Calculated properties

| crystal | space group | system | functional | result |
|---|---|---|---|---|
| CuBe2GaTe4 | I-42m | Zn on Ga's site | the study of a defect in HSE06 (with r2SCAN's lattice and size correction) | defect's acceptor level by HSE06, above the valence-band top 0.22 eV; defect's deepest level by HSE06, from the nearer band edge 0.22 eV |
| tetragonal CdBaCl4 | P4/nbm, no. 125 | - | an estimate of Ce³⁺'s light (r2SCAN+U ΔSCF and a learned potential's force constants) | estimated Stokes shift of Ce³⁺ 0.14 eV; estimated width of each of Ce³⁺'s two emission bands at 300 K 146 meV |
| trigonal Ga3Sr3Ge2SbO14 | P321, no. 150 | Cu interstitial | the study of a defect (r2SCAN, against HSE06's band edges) | defect's formation energy in mid-gap, under the growth that favours it 1.63 eV; mid-gap cost of interstitial Cu from its element 1.63 eV |
| chalcopyrite BeSnAs2 | I-42d | (101) surface | r2SCAN+rVV10 | surface energy 0.98 J/m² |